compound	symmetry	theory	ΔH_f [eV/atom]
hexagonal SnGaTi6	P-6m2	DFT (PBE)	-0.30
SrAl2Si2	P-3m1	PW91	-0.36
orthorhombic SnMo3S4Se4	Pmm2	PBE+D3(BJ)	-0.54
rhombohedral Nb2RuHf2N5	R3m	PET-OMat-S (machine-learned potential)	-1.02
V2Co3Cu3	C2/m	DFT (PBEsol)	-0.01
FeNiF4	Cmmm	DFT (PBEsol)	-1.97
tetragonal NaAgO	P4/mmm	DFT (PBE)	-0.74
RuPdNi2Si4	Pm	SevenNet-0 (machine-learned potential)	-0.56
hexagonal ordered Ni2Si0.5Ge0.5	P-6m2	r2SCAN meta-GGA	-0.34
rhombohedral MnSrC2O6	R-3m	PBE+U	-2.30
tetragonal Ag2NaPS4	P-42c	DFT-LDA	-0.44
rhombohedral V2Ta5C6Si	R3m	r2SCAN meta-GGA	-0.62